According to DFT (r2SCAN), Cu3Au-type Ag$_3$Au (remark: doubtful: it includes the strain energy of another functional's geometry) has a formation energy per atom of 0.0 eV/atom.